First-principles data

According to PET-OMat-S (machine-learned potential), SiGe (P63/mmc) has a relative energy E_rel (reference: I4̄m2 structure) of 370.2 meV/atom.